DFT results

formula	symmetry	system	method	remark	result
(1 1 0) Ta2CN surface	Cmc21	12.4 Å film	r²SCAN+SOC	doubtful: it includes the strain energy of another functional's geometry	γ_surf 2.9 J/m²
La2Os4GaCu3C2	I4mm	-	HSE06	doubtful: the cell and its end members may not have kept one structure	enthalpy of mixing ΔH_mix from the P4/mmm end members LaOs2Ga2C and LaOs2Cu2C -40.61 meV per atom